{"compound": "tetragonal ordered Hf0.5Zr0.5N", "space_group": "P4/nmm", "method": "optB88-vdW", "density of states within about 0.2 eV of the Fermi level [states/eV per atom]": 0.314}
{"compound": "cubic niobium arsenide", "space_group": "Fm-3m", "method": "LDA", "density of states within about 0.2 eV of the Fermi level [states/eV per atom]": 0.882, "mean Fermi velocity [10⁵ m/s]": 5.369}
{"compound": "rhombohedral N5Ta2Ti2Zr", "space_group": "R3m", "method": "GGA-PBEsol", "density of states within about 0.2 eV of the Fermi level [states/eV per atom]": 0.410}
{"compound": "InZnAs", "space_group": "F-43m", "method": "PBE+D3(BJ)", "density of states within about 0.2 eV of the Fermi level [states/eV per atom]": 0.324, "mean Fermi velocity [10⁵ m/s]": 8.246}
{"compound": "orthorhombic BaTe6Zr", "space_group": "Amm2", "system": "(001) plane strained biaxially by -3%", "method": "PBEsol+D3(BJ)", "density of states within about 0.2 eV of the Fermi level [states/eV per atom]": 0.316}
{"compound": "trigonal CSi3", "space_group": "P3m1", "method": "LDA", "density of states within about 0.2 eV of the Fermi level [states/eV per atom]": 0.165}
{"compound": "tetragonal Al2BaO6Pb", "space_group": "P4/mmm", "system": "1.5 GPa", "method": "GGA-PBEsol", "density of states within about 0.2 eV of the Fermi level [states/eV per atom]": 0.519}
{"compound": "tetragonal AlLa2MnO6", "space_group": "P4/mmm", "system": "8 GPa", "method": "GGA-PBE", "remark": "doubtful: the average over energy may be far from the value at the Fermi level itself, and can even change the other way", "density of states within about 0.2 eV of the Fermi level [states/eV per atom]": 0.195, "spin polarisation near the Fermi level [%]": -42.63}